Computed values

Task: estimate the PET-MAD-S 1.6 (machine-learned potential) result for hexagonal TiPtIn (P63/mmc, No. 194).
Answer: energy of formation -0.6 eV per atom